Simulation summary

## clean ruthenium (0001) surface, reaction HfCp(NMe2)3 → C11H22HfN3* + H* (by C-H scission; HfCp(NMe2)3 = (cyclopentadienyl)tris(dimethylamido)hafnium) at a full inhibitor layer of butanal (bound by butanal → C4H7O* + ½ H2; 3.8 per nm²), less one molecule per cell,, 1.57 nm² supercell, gas pressure 10 Pa
transition-state theory on optB88-vdW//r2SCAN+rVV10 results
remark: not checked against measurements; with estimated vibrations
Arrhenius activation energy of the reaction from the adsorbed state at 250 °C: 0.43 eV
common logarithm of the forward reaction rate coefficient (per second, from the adsorbed state) at 250 °C: 4.2
log10(k_−1/s⁻¹) for the reverse step at 250 °C: 9.5
log10 γ (γ = reaction probability per collision) at 250 °C: -5.0

## amorphous SiO<sub>2</sub> with a methylated surface, used as a model of SiOCH, having 2.8 Si-CH<sub>3</sub> and 1.4 OH per square nanometer, reaction OH* + EtOH → OEt* + H2O (EtOH = ethanol), 1.45 nm² supercell, gas pressure 10 Pa
transition-state theory on optB88-vdW//r2SCAN+rVV10 results
remark: r2SCAN+rVV10 missed its lab check on sticking probabilities; one patch of a glass that a learned potential made; the slab may have a lower form; with estimated vibrations
Arrhenius activation energy of the reaction from the adsorbed state at 250 °C: 1.19 eV
common logarithm of the forward reaction rate coefficient (per second, from the adsorbed state) at 250 °C: 0.2
log10(k_−1/s⁻¹) for the reverse step at 250 °C: 3.6
log10 γ (γ = reaction probability per collision) at 250 °C: -9.1